{"formula": "orthorhombic Rh6As3P", "sg": "Fmm2, orthorhombic", "xc": "SCAN", "remark": "doubtful: it includes the strain energy of another functional's geometry", "energy of mixing from Rh3P2 and Rh3As2 in the P-4m2 structure [meV/atom]": -1.508}